DFT results

## cubic HfZn [Pm-3m], (211) slab
GGA-PBEsol results
surface energy per unit area: 2.08 J/m^2

## orthorhombic HgGa2S3Br2 [Amm2]
G0W0@r2SCAN results
bandgap calculated with G0W0: 3.23 eV

## rhombohedral TcPt4 [R-3m]
r²SCAN results
density ρ: 19.38 g/cc
E_compound − E_competing phases: 68 meV/atom
cohesive energy per atom: 5.88 eV per atom
total DOS at the Fermi energy: 1.31 per eV per atom

## Y2Si3O3N4 melilite
an estimate of Ce³⁺'s light (r2SCAN+U ΔSCF and a learned potential's force constants) results
predicted Stokes shift ΔS of the Ce³⁺ activator: 0.23 eV
est. emission FWHM per band (Ce³⁺ doublet, 300 K): 208 meV

## rhombohedral NaY12Zr2MoO24 [R-3]
r²SCAN results
volume per atom: 14.5 A^3/atom

## monoclinic Ag2Nb2VO7F3 [P21]
r²SCAN results
heat of formation: -2.36 eV per atom

## orthorhombic GdAlTiO5 [Pbam]
r2SCAN+U results
shear modulus μ: 91 GPa
elastic modulus (E): 234 GPa

## tetragonal Eu4MgC3P2 [I-4m2]
r²SCAN results
heat of formation: -0.61 eV per atom